Computed values

Within r2SCAN with half a core hole, an O atom (neighbours Zn at 1.84 Å (which has 3 O), Zn at 1.90 Å (4 O), In at 2.07 Å (6 O)) in reduced-density amorphous InGaZnO4 (ρ = 4.75 g cm⁻³) (defect-free, quenched sample 3, 1 eV broadening, energy scale calibrated to ZnO's measured peak) (remark: such values missed their lab check; a learned potential made the glass) is found to have an O K-edge absorption onset at a cross section of 0.25 Mb of 531.77 eV, a center of mass of the O K-edge XAS spectrum between 528 and 548 eV of 538.80 eV, an oxygen K-edge absorption peak energy (1st of 3 peaks) of 533.9 eV, an E_peak (O K-edge XAS, 2nd of 3 peaks) of 537.9 eV and an O K-edge XAS peak energy E_peak (3rd of 3) of 541.6 eV.